{"formula": "LaY2In6", "sg": "P6/mmm", "case": "neutral Y vacancy, 27-atom cell", "xc": "mBEEF", "density of states within about 0.4 eV of the Fermi level [states/eV per atom]": 0.539}
{"formula": "monoclinic Ti3C2O(010) surface", "sg": "C2/m", "case": "13.6-Å-thick slab", "xc": "BEEF-vdW", "remark": "doubtful: it includes the strain energy of another functional's geometry", "surface energy [J/m²]": 2.4}
{"formula": "half-Heusler TiPtGe", "sg": "F-43m", "case": "Au substituting for Ti, 1 in 8", "xc": "r²SCAN", "substitution energy [eV]": 4.4}
{"formula": "In4GaTe3Se2", "sg": "C2/m", "case": "neutral Ga-on-In antisite (site 1 of 2), 30-atom cell", "xc": "r²SCAN", "mean outward shift of the defect site's first shell of neighbours [Å]": 0.012, "largest shift of a host atom [Å]": 0.054}
{"formula": "hexagonal Pt-Pd compound PtPd5(11-20) surface", "sg": "P-6m2", "case": "6.8-Å-thick slab", "xc": "GGA-PBEsol", "work function [eV]": 4.9}
{"formula": "rhombohedral HfZr5NbN7 (hafnium zirconium niobium nitride)", "sg": "R3m", "case": "Hf_{Zr}[0] (site 1 of 5), 42-atom supercell", "xc": "r²SCAN", "density of states within about 0.4 eV of the Fermi level [states/eV per atom]": 0.323}
{"formula": "orthorhombic GeCu2O4", "sg": "Fddd", "case": "W_{Ge}, 1-in-4 replacement", "xc": "HSE", "calculated widest gap near the Fermi level [eV]": 2.489, "calculated gap between filled and empty levels [eV]": 0.108, "net spin moment of the cell [μB]": 0.000, "largest spin moment on one atom [μB]": 0.692}
{"formula": "trigonal CV2", "sg": "P-3m1", "case": "S_{C}, 1-in-9 replacement", "xc": "r2SCAN+SOC", "density of states within about 0.4 eV of the Fermi level [states/eV per atom]": 0.562}
{"formula": "tetragonal Sc-Au-In compound Sc3AuIn2(101) surface", "sg": "P4/mmm", "case": "12.7-Å-thick slab", "xc": "GGA-PBEsol", "work function [eV]": 3.7}
{"formula": "orthorhombic Sr2Bi2O7 (strontium bismuth oxide)", "sg": "Imma", "case": "Ti_{Bi} (site 1 of 2), 1-in-8 replacement", "xc": "r²SCAN", "net spin moment of the cell [μB]": 1, "largest spin moment on one atom [μB]": 0.738}
{"formula": "HgZn2Te3", "sg": "Cc", "case": "(010) surface, 6.6 Å film", "xc": "HSEsol", "remark": "doubtful: it includes the strain energy of another functional's geometry", "surface energy [J/m²]": 0.3}
{"formula": "Sc4C2SSe", "sg": "P-6m2", "case": "(11-20) surface, 6.9 Å film", "xc": "DFT-LDA", "ionization potential [eV]": 4.4}
{"formula": "Au5Ag2Cu", "sg": "I4/mmm", "case": "(100) surface, 8.0 Å film", "xc": "r²SCAN", "mean distance to the nearest neighbour [Å]": 2.771, "distance between the film's outermost nuclei [Å]": 6.211, "shortest distance between two atoms [Å]": 2.672}
{"formula": "monoclinic Mg-Pd-Ga compound Mg2Pd2Ga3(001) surface", "sg": "C2/m", "case": "12.4-Å-thick slab", "xc": "GGA-PBEsol", "calculated band gap [eV]": 0.0}
{"formula": "tetragonal LaAgCuGe2 (lanthanum silver copper germanide)", "sg": "I-4m2", "case": "(100) surface, 4.3-Å-thick slab", "xc": "vdW-DF3-opt2", "work function [eV]": 4.0}
{"formula": "monoclinic Zr-W-Cr-Mo compound Zr2WCrMo2", "sg": "C2/m", "xc": "r²SCAN", "density of states within about 0.4 eV of the Fermi level [states/eV per atom]": 0.601, "energy of mixing from Zr2WMo3 and Zr2WCr3 in the R-3m structure [meV/atom]": 9.177}
{"formula": "hexagonal Ti4AuZnC2 (titanium gold zinc carbide)", "sg": "P-6m2", "case": "Si_{C}, 1-in-8 replacement", "xc": "r2SCAN+SOC", "density of states within about 0.4 eV of the Fermi level [states/eV per atom]": 0.653}
{"formula": "TiNi3Zn2", "sg": "P-3m1", "case": "(10-10) surface, 3.5 Å film", "xc": "GGA-PBEsol", "surface energy [J/m²]": 2.1}
{"formula": "monoclinic Ge4Bi3InTe10", "sg": "Pm", "xc": "rVV10", "density of states within about 0.4 eV of the Fermi level [states/eV per atom]": 0.264}
{"formula": "monoclinic ordered CuBS0.5Se1.5", "sg": "C2", "xc": "HSE", "calculated widest gap near the Fermi level [eV]": 2.359, "calculated gap between filled and empty levels [eV]": 2.359}
{"formula": "monoclinic Pb2SnSe3 (lead tin selenide)", "sg": "C2/m", "xc": "r²SCAN", "energy of formation [eV per atom]": -0.6}
{"formula": "tetragonal CsRbMgI4 (cesium rubidium magnesium iodide)", "sg": "I4mm", "xc": "GGA-PBEsol", "bulk modulus [GPa]": 14}
{"formula": "monoclinic RhPoAt", "sg": "C2/m", "case": "freestanding sheet, 1 ML", "xc": "r2SCAN+D3(BJ)-ATM+SOC", "remark": "doubtful: it includes the strain energy of another functional's geometry", "energy of formation [eV per atom]": 0.0}
{"formula": "Sn3O4", "sg": "Pbam", "xc": "r²SCAN", "mean electron mass [electron masses]": 0.41}
{"formula": "trigonal Ta5WAl2C4 (tantalum tungsten aluminum carbide)", "sg": "P-3m1", "case": "V_{W}[0], 48-atom simulation cell, with respect to the elemental phases", "xc": "GGA-PBEsol", "defect formation energy [eV]": 1.4}
{"formula": "tetragonal La-Rh-Sn compound LaRhSn3", "sg": "I4mm", "case": "B_{i}[0], 25-atom simulation cell, with respect to the elemental phases", "xc": "GGA-PBEsol", "defect formation energy [eV]": 1.9}
{"formula": "HfZrMoN3", "sg": "P-6m2", "case": "neutral Mo vacancy, 48-atom cell", "xc": "r2SCAN+SOC", "density of states within about 0.4 eV of the Fermi level [states/eV per atom]": 0.473}
{"formula": "monoclinic Ta-Nb-Mo compound Ta2NbMo8(001) surface", "sg": "C2/m", "case": "13.7-Å-thick slab", "xc": "r2SCAN+SOC", "calculated band gap [eV]": 0.0}
{"formula": "tetragonal La2Ni4P3 (lanthanum nickel phosphide)", "sg": "I-4m2", "xc": "MACE-MPA-0 (machine-learned potential)", "remark": "without LO-TO splitting", "top optical phonon [cm⁻¹]": 348}
{"formula": "Y6AlSb2", "sg": "P-62m", "xc": "GGA-PBEsol", "density of states within about 0.4 eV of the Fermi level [states/eV per atom]": 1.380}
{"formula": "Au3CuSn3", "sg": "R-3", "xc": "PET-OMat-S (machine-learned potential)", "bulk modulus [GPa]": 50}
{"formula": "trigonal ScAl2Si2 (scandium aluminum silicide)", "sg": "P-3m1", "case": "(11-20) surface, 10.3-Å-thick slab", "xc": "rev-vdW-DF2", "density of states within about 0.2 eV of the Fermi level [states/eV per atom]": 0.371}